Within GGA-PBEsol, the (010) surface plane of SnAgScS3 [#63] (13.7 Å film) is found to have an electron affinity of 4.27 eV.
A two-dimensional crystal of In2TeSe [#164] (1 layer) was studied in r2SCAN+D3(BJ) (remark: doubtful), where its electron affinity equals 4.03 eV.
Within optB88-vdW, the (010) surface plane of HgBa2AsSb [#11] (14.1 Å film) is found to have an electron affinity of 3.20 eV.
Within HISS, the (001) surface plane of tolovkite (IrSbS) [#198] (12.1 Å film) is found to have an electron affinity of 4.26 eV.
Within GGA-PBEsol, the (110) surface plane of Cs2SeCl6 [#225] (14.5 Å film) is found to have an electron affinity of 4.12 eV.
Within r²SCAN, the (010) surface plane of ZrSr2O4 [#55] (5.1 Å film) is found to have an electron affinity of 1.12 eV.
A two-dimensional crystal of CrI3 was studied in mBEEF, where its electron affinity equals 4.81 eV.
The (010) surface plane of Al3Ga2N5 [#12] (8.2 Å film) was studied in r²SCAN, where its electron affinity equals 2.32 eV.
The (110) surface plane of VGaO4 [#63] (13.8 Å film) was studied in vdW-DF-C09, where its electron affinity equals 3.75 eV.
Within DFT-LDA, the (100) surface plane of Al5NP3As [#44] (7.5 Å film) is found to have an electron affinity of 4.33 eV.
The (010) surface of SnGeTe2 [Cm] (8.6 Å film) was studied in GGA-PBEsol, where its electron affinity equals 4.08 eV.
The (010) surface plane of sanguite (CuKCl3) (13.7 Å film) was studied in r²SCAN (remark: not the ground state), where its electron affinity equals 4.85 eV.
Neutral antisite In on the Nb sublattice in a sheet of NbInO3 (30-atom cell) was studied in HSE (remark: doubtful), where its electron affinity equals 4.97 eV.
Within r²SCAN, the (001) surface of Rb2K2OBr2 [I4/mmm] (8.6 Å film) is found to have an electron affinity of 0.86 eV.
The (11-20) surface plane of Al2B3P4As [#160] (5.2 Å film) was studied in HISS (remark: doubtful: the cells may differ in a second way, such as a distortion that only some of them made, so their differences needn't come from the stated change), where its electron affinity equals 5.08 eV.
The (100) surface plane of RuHfPb2O6 [#87] (8.5 Å film) was studied in r²SCAN, where its electron affinity equals 4.43 eV.
Within GGA-PBEsol, the (100) surface plane of V2Sr3O8 [#5] (13.1 Å film) is found to have an electron affinity of 2.58 eV.
Within GGA-PBEsol, the (10-10) surface plane of Cs3ClBr2 [#164] (4.3 Å film) is found to have an electron affinity of 1.52 eV.
The (001) surface of FrGaS2 [C2/c] (8.2 Å film) was studied in GGA-PBEsol, where its electron affinity equals 2.77 eV.
Within GGA-PBEsol, the (11-20) surface plane of SnV2O6 [#162] (4.9 Å film) is found to have an electron affinity of 5.34 eV.
Within r²SCAN, the (010) surface of AgInHfS3 [Cmcm] (22.5 Å film) is found to have an electron affinity of 4.47 eV.
The (010) surface plane of WYN3 [#40] (21.7 Å film) was studied in r²SCAN, where its electron affinity equals 3.26 eV.
Within r²SCAN, the (010) surface of ScInZnSe3 [P21/m] (3.9 Å film) is found to have an electron affinity of 3.56 eV.
The (110) surface plane of V2HfO6 [#12] (6.5 Å film) was studied in GGA-PBEsol, where its electron affinity equals 4.69 eV.